Calculated properties

1. clean tungsten (110) surface, reaction Mo(NtBu)2(NMe2)2 → Mo(NtBu)2(NMe2)* + NMe2* (Mo(NtBu)2(NMe2)2 = bis(tert-butylimido)bis(dimethylamido)molybdenum) at a full inhibitor layer of 3-hexyne (bound by hexyne → C6H9* + ½ H2; 3.4 per nm²), A = 1.48 nm², P = 10 Pa: transition-state theory on r2SCAN+rVV10 (remark: not checked against measurements; a higher saddle may lie on the way; a product has no bond to the surface, and might desorb; the product can fall back, so it assumes a further step that takes 1 s; with estimated vibrations) log10 of the net rate per site in s⁻¹, ignoring competing reactions (150 °C) -46.4, log10 of the net rate per site in s⁻¹, ignoring competing reactions (250 °C) -41.3, log10 of the net rate per site in s⁻¹, ignoring competing reactions (350 °C) -37.8
2. amorphous SiO₂ surface with an OH density of 4.1 nm⁻², reaction O-H* + MoO2Cl2 → O-MoO2Cl* + HCl at a full inhibitor layer of pinacolborane (bound by HBpin + H* → BC6H12O2* + H2; 2.8 per nm²), A = 1.45 nm², P = 10 Pa: transition-state theory on rev-vdW-DF2//r2SCAN+rVV10 (remark: not checked against measurements; one patch of a glass that a learned potential made; the reference layer relaxed to a lower form; the slab has a lower form; with estimated vibrations) log10 of the net rate per site in s⁻¹, ignoring competing reactions (250 °C) -15.5, log10 of the net rate per site in s⁻¹, ignoring competing reactions (400 °C) -12.1, log10 of the net rate per site in s⁻¹, ignoring competing reactions (550 °C) -9.9
3. clean ruthenium (0001) surface, reaction Et2S → C2H5S* + C2H5* (Et2S = diethyl sulfide), A = 1.01 nm², P = 10 Pa: transition-state theory on r2SCAN+rVV10 (remark: this method missed its lab check on sticking probabilities; a lower path may exist; with estimated vibrations) log10 of the net rate per site in s⁻¹, ignoring competing reactions (150 °C) 3.7, log10 of the net rate per site in s⁻¹, ignoring competing reactions (250 °C) 4.4, log10 of the net rate per site in s⁻¹, ignoring competing reactions (350 °C) 4.3, log10 of the net rate per site in s⁻¹, ignoring competing reactions (450 °C) 4.2
4. amorphous Si3N4 with 4.3 NH2 and 4.3 NH per nm², reaction [CH3O3S]* + Hf(NMe2)4 → NMe2* + [CH3O3S]Hf(NMe2)3 (Hf(NMe2)4 = tetrakis(dimethylamido)hafnium) at a full inhibitor layer of methanesulfonic acid (bound by MeSO3H + NH2* → CH3SO3* + NH3; 3.4 per nm²), 1.16 nm² cell, gas at 10 Pa: transition-state theory on HSE06-D3(BJ)//r2SCAN+rVV10 (remark: not checked against measurements; a higher saddle may lie on the way; an unconfirmed saddle; its edge-sharing tetrahedra may be unusually reactive; one patch of a glass that a learned potential made; the slab has a lower form; with estimated vibrations) log10 of the net rate per site in s⁻¹, ignoring competing reactions (150 °C) -43.0, log10 of the net rate per site in s⁻¹, ignoring competing reactions (250 °C) -36.0, log10 of the net rate per site in s⁻¹, ignoring competing reactions (350 °C) -31.3
5. amorphous HfO₂ surface with an OH density of 6.7 nm⁻², reaction O-H* + MoO2Cl2 → O-MoO2Cl* + HCl at a full inhibitor layer of butanethiol (bound by BuSH + OH* → C4H9S* + H2O; 3.3 per nm²), A = 1.19 nm², P = 10 Pa: transition-state theory on r2SCAN+rVV10 (remark: not checked against measurements; from a constrained structure, not a true saddle; one patch of a glass that a learned potential made; the top may be a constrained point on the way into the layer; with estimated vibrations) log10 of the net rate per site in s⁻¹, ignoring competing reactions (250 °C) 0.6, log10 of the net rate per site in s⁻¹, ignoring competing reactions (400 °C) 0.4, log10 of the net rate per site in s⁻¹, ignoring competing reactions (550 °C) 0.3
6. amorphous Al₂O₃ surface with an OH density of 7.2 nm⁻², reaction O-[C3H7Cl2Si]* + MoCl5 → O-MoCl4* + [C3H7Cl2Si]Cl at a full inhibitor layer of trichloro(propyl)silane (bound by Si(nPr)Cl3 + H* → SiC3H7Cl2* + HCl; 2.7 per nm²), less one molecule per cell,, A = 1.11 nm², P = 10 Pa: transition-state theory on r2SCAN+rVV10 (remark: not checked against measurements; an unconfirmed saddle; one patch of a glass that a learned potential made; the slab has a lower form; with estimated vibrations) log10 of the net rate per site in s⁻¹, ignoring competing reactions (250 °C) -4.2, log10 of the net rate per site in s⁻¹, ignoring competing reactions (400 °C) -3.5, log10 of the net rate per site in s⁻¹, ignoring competing reactions (550 °C) -3.1